## LiHf2O3(BO3) (Pc)
r²SCAN results
magnetic moment per atom: 0.00 Bohr magnetons per atom

## SrAu4S3 (P-1)
r²SCAN results
magnetic moment per atom: 0.00 Bohr magnetons per atom

## Ta3Sb4 (C2/m)
r²SCAN+rVV10 results
enthalpy of formation: -0.06 eV/atom

## aluminum phosphate (Fddd)
HSE results
computed lowest direct bandgap: 7.42 eV

## MoCoNi₂O₆ (C2/m)
r²SCAN+U results
enthalpy of formation: -1.43 eV/atom

## Sc₂NiSe₅ (P2₁/m)
r²SCAN+rVV10 results
atomic volume: 22.5 Å³/atom

## Ir₃RuO₈ (Immm), double counting: following, bands: r2scan, kelvin: 600
r²SCAN+DMFT at 600 K results
share of the density of states projected onto magnetic ions at the poorer gap edge in dynamical mean-field theory (0 if there is no gap or a wide band sets it): 0.00 %
quasiparticle renormalization factor Z (DMFT): 0.89

## AlNO₄ (C2)
r²SCAN+rVV10 results
atomic volume: 11.4 Å³/atom

## Nb₄AlO₁₀ (P4₂/mnm)
r²SCAN results
D_calc: 5.52 g/cm^3
energy relative to the most stable decomposition products: 36 meV/atom
cohesive energy: 6.72 eV/atom
Fermi-level density of states: 0.14 per eV per atom

## Ni₄Co₅C (Immm)
r²SCAN results
enthalpy of formation: 0.13 eV/atom

## Bi₄Pd₃CoSc₄ (P4̄3m)
r²SCAN+rVV10 results
remark: the magnetic order is undecided
magnetic moment per atom: 0.04 Bohr magnetons per atom

## Al₂Sr₃P₄ (C2/c)
diffusion Monte Carlo on cohesion (with LDA's fixed nodes, against r²SCAN) results
ΔE_coh (DMC − DFT): -0.10 eV/atom

## V₃Cr₂N₃ (I4/mmm), spin polarisation off
r²SCAN results
G-modulus: 171 GPa
modulus of elasticity: 434 GPa

## anti-CdCl2-type cesium oxide (R3̄m)
SCAN results
magnetic moment per atom: 0.00 Bohr magnetons per atom

## Ge2WSe7 (P1)
r²SCAN+rVV10 results
magnetic moment per atom: 0.00 Bohr magnetons per atom

## Mo₂MgSe₇ (P1)
r²SCAN+rVV10 results
atomic volume: 22.7 Å³/atom